Computed values

compound  space group  case  functional  VBM depth below vacuum [eV]  observed
In₂SnO₅(001)  Cmcm  10.5 Å film  HSE12  7.96  -
Ba₂OHI(100)  C2/m  6.1 Å film  LDA  5.17  -
Sr₂In₂O₅(100)  C2/m  4.8 Å film  r2SCAN+rVV10  4.03  -
BaCuBSe₃(001)  C2/m  7.1 Å film  PBEsol  4.29  -
CuTeSeCl  P2₁/c  two-dimensional structure, 1 layer  LDA  5.33  -
AlSb(100)  P4₂/mnm  7.5 Å film  HISS+SOC  4.92  AlSb (phase not stated): ionisation energy 5.22 eV (photothreshold)
Ca₂V₂O₇(110)  C2/m  11.2 Å film  PBEsol  6.83  -
BaSe₂S(100)  P4̄2₁m  10.6 Å film  HSE06  5.56  -
SrTl₂O₂  R3̄m  two-dimensional structure, 3 layers  r2SCAN+D4  5.15  -
ordered In₁.₅Al₀.₅NAs(010)  Cm  9.1 Å film  r2SCAN  4.81  -
GaAl₂P₂Sb(100)  I4̄m2  4.0 Å film  PBEsol  4.87  -
InAl₂P₃(010)  Cc  17.8 Å film  HISS  6.29  -